DFT results

Calculations on a sheet of CdAt$_{2}$ (R-3m, no. 166) (1L) with PBEsol yield an electron affinity of 3.9 eV.
With r2SCAN, we obtain for the (001) surface of CrPdAs (Pnma) (11.3 Å film) a magnetic moment of 1.1 μB/atom.
With PET-OMat-S (machine-learned potential), we obtain for the (101) surface of NdCo2As2 (I4/mmm) (7.4 Å film) a surface energy of 1.0 J/m2.
Calculations on the ordered Cs$_{0.2}$Rb$_{0.8}$F(1 0 0) surface (C2/m, no. 12) (film thickness 5.8 Å) with PBEsol yield a surface energy of 0.5 J/m2.
With PBEsol, we obtain for ordered Ga$_{0.5}$Al$_{0.5}$P$_{0.25}$Sb$_{0.75}$ (Cm, no. 8) a formation energy of -0.2 eV/atom.
With optB88-vdW, we obtain for a Fe-on-Ti substitution in Cu3Au-type TiPt$_{3}$ (sublattice concentration 1/8) (remark: doubtful: it includes the strain energy of another functional's geometry) a substitution energy of 2.3 eV.
Calculations on the Ag$_{5}$SF$_{4}$(1 0 0) surface (I4/m, no. 87) (film thickness 7.8 Å) with vdW-DF-cx (remark: doubtful: it includes the strain energy of another functional's geometry) yield a surface energy of 0.7 J/m2.
Calculations on Sr2Ag (Pnma) with r2SCAN yield a calculated band gap of 0.0 eV.
Calculations on KNaTiF$_{6}$ (P312, no. 149) with HSE03 yield a calculated widest gap near the Fermi level of 7.019 eV and a calculated gap between filled and empty levels of 7.019 eV.
With r2SCAN, we obtain for a P-on-Te substitution in CrPd$_{5}$Te (P4/mmm, no. 123) (sublattice concentration 1/4) (remark: not the ground state) a lattice constant a of 3.991 Å, a lattice constant c of 7.201 Å, a mean distance from the doped site to its 8 nearest neighbours of 2.481 Å and a change in volume per atom of -2.677 %.
Calculations on a neutral In vacancy (site 3 of 3) in ordered In$_{0.6}$Ga$_{0.4}$N (Cm, no. 8) (30-atom supercell, elemental reference states) with GAM (remark: doubtful: it includes the strain energy of another functional's geometry) yield a formation energy of 4.7 eV.
With SG4, we obtain for a P-on-Ge substitution (next to 1 Ge and 3 Si) in SnGeSi$_{4}$ (P3m1, no. 156) (sublattice concentration 1/6) (remark: doubtful: it includes the strain energy of another functional's geometry) a substitution energy of 0.6 eV.